DFT results

With r²SCAN+rVV10, we obtain for Hg3Sb2Br2 in P-1 a hole mass m_h at 17° off the b-axis of 0.069 m0, a m_h* (20° from a*) of 0.35 m0 and a m_h* (⊥ ab plane) of 12 m0.
With r²SCAN+rVV10, we obtain for BBaCuSe₃ in #12 a m_e* of 0.47 m0.